First-principles data

- CoNi2O3 in P-3m1: DFT (PBE) (remark: doubtful) ΔHf -0.53 eV/atom
- SnGe2Si5 in P3m1, -1.6% biaxial strain in the (0001) plane: DFT (r2SCAN) electronic density of states near the Fermi level (within about 0.2 eV) 0.113 states/eV per atom, E_strain 7.027 meV per atom, average of the two in-plane principal stresses (tension taken as positive) -3.108 GPa
- Ga12PbSn in P4/mmm, No. 123, pressure: 6 GPa: DFT (r2SCAN) (remark: doubtful) electronic density of states near the Fermi level (within about 0.4 eV) 0.449 states/eV per atom
- Al2AsGa4P5 in Pmm2, No. 25: DFT (r2SCAN) harmonic mean of the directional hole effective masses 0.260 m_e